Computed values

According to DFT (r2SCAN), MnFeAl2 [Pmm2] has a computed E_gap of 0.0 eV.